DFT results

| crystal | space group | system | functional | remark | result |
|---|---|---|---|---|---|
| Mo2C | Pbcn | dissolved Cu, rich limits set by the pure elements or spontaneous vacancies, ignoring other compounds | optB86b-vdW on r2SCAN geometries | the same calculation in r2SCAN missed its lab check | equilibrium activation energy of diffusion by Mo vacancies, from its most stable site (Mo-rich) 5.26 eV; equilibrium activation energy of diffusion by Mo vacancies, from its most stable site (C-rich) 4.98 eV |
| tetragonal MoSi2 | No. 139 | Cu solute, element-rich limits at μ_i = μ_i(pure element) or where a vacancy formation energy reaches zero, other compounds neglected | RPBE on r2SCAN geometries | the same calculation in r2SCAN missed its lab check; may not be converged with the cell's size; this route is in doubt | equilibrium activation energy of diffusion by Mo vacancies, from its most stable site (Mo-rich) 11.64 eV; equilibrium activation energy of diffusion by Si vacancies, from its most stable site (Mo-rich) 2.36 eV; equilibrium activation energy of diffusion by Mo vacancies, from its most stable site (Si-rich) 8.19 eV; equilibrium activation energy of diffusion by Si vacancies, from its most stable site (Si-rich) 3.05 eV |
| tetragonal Mo2N | No. 141 | Cu solute, element-rich limits at μ_i = μ_i(pure element) or where a vacancy formation energy reaches zero, other compounds neglected | optB86b-vdW on r2SCAN geometries | the same calculation in r2SCAN missed its lab check; the host's order may not be its lowest; the perfect host can distort, which makes this less sure; may not be converged with the cell's size; this route is in doubt | equilibrium activation energy of diffusion by Mo vacancies, from its most stable site (Mo-rich) 3.16 eV; equilibrium activation energy of diffusion by Mo vacancies, from its most stable site (N-rich) 2.91 eV |
| hexagonal MoC | No. 187 | Cu solute, element-rich limits at μ_i = μ_i(pure element) or where a vacancy formation energy reaches zero, other compounds neglected | RPBE on r2SCAN geometries | the same calculation in r2SCAN missed its lab check | equilibrium activation energy of diffusion by Mo vacancies, from its most stable site (Mo-rich) 7.76 eV; equilibrium activation energy of diffusion by C vacancies, from its most stable site (Mo-rich) 4.07 eV; equilibrium activation energy of diffusion by Mo vacancies, from its most stable site (C-rich) 7.39 eV; equilibrium activation energy of diffusion by C vacancies, from its most stable site (C-rich) 5.18 eV |
| orthorhombic MoN | No. 62 | Ni solute, element-rich limits at μ_i = μ_i(pure element) or where a vacancy formation energy reaches zero, other compounds neglected | PBEsol on r2SCAN geometries | the same calculation in r2SCAN missed its lab check; the perfect host can distort, which makes this less sure; this route is in doubt | equilibrium activation energy of diffusion by Mo vacancies, from its most stable site (Mo-rich) 3.26 eV; equilibrium activation energy of diffusion by Mo vacancies, from its most stable site (N-rich) 2.19 eV |